First-principles data

vdW-DF3-opt1 predicts that a (11-20)-oriented film of LaYCu2Si2 (around 8 Å in thickness, indices relative to the ordered structure's axes) has a N(E) within ~0.2 eV of EF of 0.427 states/eV per atom.